Calculated properties

compound  space group  theory  remark  Cu₃SbS₄–Li₃SbS₄ mixing energy (I-42m endmembers as reference) [meV per atom]
LiCu2SbS4  I-42m  LDA  doubtful: it includes the strain energy of another functional's geometry  2.360